| Crystal | Space group | Theory | Result |
|---|---|---|---|
| orthorhombic La2Au3Ge5 | Ibam | r²SCAN | field gradient's asymmetry (La) 0.18 |
| tetragonal SrRuOsP2 | I-4m2 | r²SCAN | field gradient's asymmetry (P) 0.19 |